Computed values

EAM (force field) gives Ni6 Pd1 Pt1 (No. 225) (remark: without LO-TO splitting) a top zone-centre optical mode of 305 cm-1.